Computed values

With r2SCAN meta-GGA, we obtain for the (10-11) surface of Mg2In [P-62m] a γ_surf of 0.61 J m⁻².

Calculations on ordered HgTe0.75S0.25 [No. 115] (face: (1 1 4)) with r2SCAN+rVV10 yield a proportion of the equilibrium crystal habit covered by {114} faces of 32 %.

With r2SCAN meta-GGA, we obtain for Pd7Te [No. 225] an atomic volume of 15.7 Å³/atom.

Calculations on nickel metavanadate [No. 2] with r2SCAN+U (remark: the magnetic order is undecided) yield a highest magnetic moment on any atom of 1.67 Bohr magnetons, a saturation magnetic polarisation Js of 0.24 T and a ferromagnetic stabilization energy relative to the lowest competing magnetic order of -1 meV per magnetic atom.

With G0W0@r2SCAN, we obtain for Li2Mo3S4 [No. 1] (start: r²SCAN) a minimum direct gap from r²SCAN-based G₀W₀ of 2.11 eV and a smallest vertical gap minus band gap by single-shot GW on r2SCAN orbitals of 0.11 eV.

Calculations on the (001) surface plane of Sn4(CO3)I6·H2O [No. 11] with HSE06, as a correction to r2SCAN+rVV10 yield a HSE06 depth of the valence band maximum below the vacuum level of 5.39 eV and an electron affinity χ calculated with HSE06 of 2.70 eV.

With r2SCAN+rVV10, we obtain for Sc3AlO6 [No. 148] a calculated Eg of 4.98 eV.

Calculations on boron monosulfide [No. 194] with HSE06 hybrid DFT yield a calculated minimum direct band gap of 3.98 eV.

Calculations on T2-MgAl2C2 with derived from a search for surface states (r2SCAN) yield a semilocal Eg(surface)/Eg(bulk) of 97 %.

With DFT-LDA, we obtain for YAl3N4 [No. 8] a bulk modulus of 171 GPa.

With the study of adsorption in HSE06 (starting from r2SCAN+rVV10's structures), we obtain for the (100) surface plane of CsSrAsTe3 [No. 14] (remark: at this coverage) a DFT-HSE06 adsorption energy of atomic hydrogen of 0.92 eV.

With r2SCAN meta-GGA, we obtain for the (110) surface of inverse spinel NiFe2O4 [Imma] a r2SCAN-calculated energy of nondissociative adsorption of CH4 of -0.11 eV.